Pd5Zn2As [Pbam]
functional: r²SCAN
calculated band gap: 0.0 eV

BiInS2 [P21/m]
functional: HSE06
calculated band gap: 0.2 eV

Sr6MnO8 [Fm-3m]
functional: HSE06
calculated band gap: 3.4 eV

Na2ZrSe3 [C2/m]
functional: HSE06
calculated band gap: 2.1 eV

K4Nb2O7 [C2/m]
functional: r2SCAN0
calculated band gap: 6.7 eV

MgZn2S3 [Cc]
functional: HSE06
calculated band gap: 3.8 eV

Sm2InTe [Cmcm]
functional: HSE06
remark: 4f levels left out
calculated band gap: 0.0 eV

Li3GdI3Br3 [R3]
functional: HSE06
calculated band gap: 3.9 eV

Pb3TiO5 [P21]
functional: G0W0 with spin-orbit coupling
calculated band gap: 3.8 eV

ordered Mg0.4Cd0.6Se [I-4m2]
functional: HSE06
calculated band gap: 2.2 eV

Ca23PtHf4O32 [Cmmm]
functional: HSE06
calculated band gap: 3.0 eV

Ta8Al16C21 [Cm], no spin
functional: r²SCAN
calculated band gap: 0.0 eV